DFT results

Calculations on Ag3In3Bi2 [Pm] (at 1.5 GPa) with DFT-PBEsol yield a density of states within about 0.2 eV of the Fermi energy of 0.407 states/eV per atom.
With DFT-r2SCAN, we obtain for CaPbTi2O6 [P4/mmm] (remark: doubtful) a m_h* (harmonic average over directions) of 1.410 mₑ.